crystal; space group; functional; mean interatomic distance between mercury and its 2 nearest neighbouring atoms [Å]; mean interatomic distance between zinc and its 2 nearest neighbouring atoms [Å]
AlHgZnKS₄; C2; DFT (r2SCAN); 2.401; 2.235